Calculations on the initial uptake of MoCl5 after the inhibitor methanesulfonic acid (100 Pa; a layer with a one-molecule gap in each cell wherever it stays) on clean Mo(110) vs. a-Si3N4 bearing 4.3 NH2/nm² and 4.3 NH/nm² (precursor supplied at 10 Pa) with transition-state theory on optB88-vdW//r²SCAN+rVV10 (no better than guessing on published processes) (remark: r2SCAN+rVV10 missed its lab check on sticking probabilities; first steps on ideal surfaces, not a film's selectivity; one patch of a glass that a learned potential made; the slab has a lower form; this approach missed its lab check on selectivity; uptake on Mo(110) is rough; uptake on Si3N4 is rough) yield a log10 of the Mo(110)/Si3N4 uptake rate ratio at 250 °C of 4.5 and a log10 of the Mo(110)/Si3N4 uptake rate ratio at 400 °C of 4.0.